When Ti5Ru6Al (Immm, orthorhombic) is calculated with r2SCAN, the lattice constant a is 4.313 Å, the lattice constant b is 6.112 Å and the lattice constant c is 12.95 Å.
We ran HSE06 on InAl3As3Sb (Cm, monoclinic) and found that its lattice constant a is 13.78 Å, its lattice constant b is 4.176 Å, its lattice constant c is 7.248 Å, its density is 4.385 g/cm³, its mean distance to the nearest neighbour is 2.503 Å and its β of the conventional cell is 100.0 °.
When an aluminum atom occupying a zinc lattice site (AlZn) (site 1 of 2) in MgTiRh4Zn2 (P4/mmm, tetragonal) (1 out of 8) is calculated with r2SCAN, the lattice constant a is 4.269 Å, the lattice constant c is 6.080 Å, the mean distance from the doped site to its 8 nearest neighbours is 2.583 Å and the change in volume per atom is -0.037 %.
We ran r2SCAN on As substituting for Nb in Nb (Im-3m) (6.25% As) and found that its lattice constant a is 3.294 Å, its mean distance from the doped site to its 8 nearest neighbours is 2.860 Å and its change in volume per atom is -0.725 %.
When Li substituting for Zn (next to 4 S) in Cd4Zn2S5Te (P3m1) (1 in 6) is calculated with r2SCAN, the lattice constant a is 4.125 Å, the lattice constant c is 20.33 Å, the mean distance from the doped site to its 4 nearest neighbours is 2.551 Å and the change in volume per atom is 0.319 %.
When Li3NbO4 (Pmn21, orthorhombic) is calculated with PBEsol, the lattice constant a is 6.532 Å, the lattice constant b is 5.629 Å, the lattice constant c is 4.833 Å, the density is 3.322 g/cm³, the mean distance to the nearest neighbour is 1.891 Å and the mean distance from Nb to its 4 nearest neighbours is 1.854 Å.
When aluminum on a lattice site (AlSi) (site 1 of 4) in Si (C2/m, monoclinic) (dopant: Al, 3.12%) is calculated with r2SCAN, the lattice constant a is 13.88 Å, the lattice constant b is 3.863 Å, the lattice constant c is 6.341 Å, the mean distance from the doped site to its 4 nearest neighbours is 2.439 Å and the change in volume per atom is 0.697 %.
We ran r2SCAN on a bismuth atom occupying a manganese lattice site (BiMn) in LiCu3MnSe4 (P-43m, cubic) (1 out of 4) and found that its lattice constant a is 5.726 Å, its mean distance from the doped site to its 4 nearest neighbours is 2.747 Å and its change in volume per atom is 2.735 %.
We ran r2SCAN on CaLa2CBi (P4/mmm) and found that its lattice constant a is 5.228 Å and its lattice constant c is 5.051 Å.
When a cobalt atom occupying a ruthenium lattice site (CoRu) in Ru2Al3 (I4/mmm, tetragonal) (1 out of 10) is calculated with r2SCAN, the lattice constant a is 3.059 Å, the lattice constant c is 14.31 Å, the mean distance from the doped site to its 14 nearest neighbours is 2.748 Å and the change in volume per atom is -0.964 %.
We ran PBEsol on a chromium atom occupying an iron lattice site (CrFe) in MnFe2Si (Fm-3m, cubic) (1 out of 16) (remark: doubtful) and found that its lattice constant a is 5.526 Å, its mean distance from the doped site to its 8 nearest neighbours is 2.400 Å and its change in volume per atom is 0.370 %.
We ran r2SCAN on C15 TaCo2 (Fd-3m, cubic) and found that its lattice constant a is 6.754 Å. Experimentally, TaCo2 (Fd-3m) has a = 6.72 Å (MgCu2 type (C15)).
We ran r2SCAN on a phosphorus atom occupying an oxygen lattice site (PO) (site 2 of 3) in Sr2SnO4 (P42/ncm, tetragonal) (1 out of 16) and found that its lattice constant a is 5.995 Å, its lattice constant c is 12.35 Å, its mean distance from the doped site to its 2 nearest neighbours is 2.431 Å and its change in volume per atom is 6.582 %.
We ran HSE06+D3 on MgMoO4 (C2/c) and found that its lattice constant a is 6.247 Å, its lattice constant b is 12.41 Å, its lattice constant c is 4.813 Å, its density is 4.268 g/cm³, its mean distance to the nearest neighbour is 1.825 Å and its β of the conventional cell is 129.8 °.
When InGa6P3Sb4 (Cm, monoclinic) is calculated with r2SCAN, the lattice constant a is 7.229 Å, the lattice constant b is 4.173 Å and the lattice constant c is 24.13 Å.
When HfO2 (Pca21, orthorhombic) is calculated with HSE06, the lattice constant a is 5.245 Å, the lattice constant b is 5.034 Å, the lattice constant c is 5.061 Å, the density is 10.46 g/cm³, the mean distance to the nearest neighbour is 2.062 Å and the shortest distance between two atoms is 2.035 Å. Measurements on HfO2 (phase not stated) find a density of 10.2 g/cm³.
We ran r2SCAN on Pb substituting for W in WPt2 (Immm) (1 in 9) and found that its lattice constant a is 2.796 Å, its lattice constant b is 3.970 Å, its lattice constant c is 8.360 Å, its mean distance from the doped site to its 12 nearest neighbours is 2.857 Å and its change in volume per atom is 1.978 %.
When a carbon atom occupying an oxygen lattice site (CO) (5-fold site) in Ti4O5 (I4/m, tetragonal) (dopant: C, 5%) is calculated with r2SCAN, the lattice constant a is 6.609 Å, the lattice constant c is 4.142 Å, the mean distance from the doped site to its 5 nearest neighbours is 2.035 Å and the change in volume per atom is 0.369 %.
When D011 NiAl3 is calculated with PBEsol, the lattice constant a is 6.550 Å, the lattice constant b is 7.315 Å and the lattice constant c is 4.796 Å. Experiment gives it a = 6.61 Å (ε, oP16, on the paper's own axes).
We ran r2SCAN+rVV10 on Nb substituting for Mo in WMoSSe3 (P-6m2) (1 in 6) and found that its lattice constant a is 3.281 Å, its lattice constant c is 25.81 Å, its mean distance from the doped site to its 6 nearest neighbours is 2.558 Å and its change in volume per atom is 0.323 %.
When a chromium atom occupying an iron lattice site (CrFe) (next to 4 Co, 4 Fe, 2 Ni and 2 Pt) in Fe4CoPtNi2 (Pmm2, orthorhombic) (1 out of 16) is calculated with r2SCAN (remark: doubtful: the cells may differ in a second way, such as a distortion that only some of them made, so their differences needn't come from the stated change), the lattice constant a is 3.509 Å, the lattice constant b is 3.745 Å, the lattice constant c is 7.330 Å, the mean distance from the doped site to its 12 nearest neighbours is 2.583 Å and the change in volume per atom is 0.273 %.
When WS3 (Pm-3m) is calculated with r2SCAN, the lattice constant a is 4.661 Å, the density is 4.591 g/cm³, the mean distance to the nearest neighbour is 2.331 Å and the mean distance from S to its 2 nearest neighbours is 2.331 Å.
When HfSe2 (Pca21, orthorhombic) is calculated with HSE06, the lattice constant a is 6.647 Å, the lattice constant b is 6.338 Å, the lattice constant c is 6.430 Å, the density is 8.250 g/cm³, the mean distance to the nearest neighbour is 2.633 Å and the mean distance from Hf to its 7 nearest neighbours is 2.730 Å. When HfSe2 (P-3m1) is measured, the density is 7.46 g/cm³.
When a bismuth atom occupying an antimony lattice site (BiSb) in Sc2SbO2 (I4/mmm, tetragonal) (1 out of 5) is calculated with r2SCAN, the lattice constant a is 3.633 Å, the lattice constant c is 12.63 Å, the mean distance from the doped site to its 20 nearest neighbours is 3.514 Å and the change in volume per atom is 0.765 %.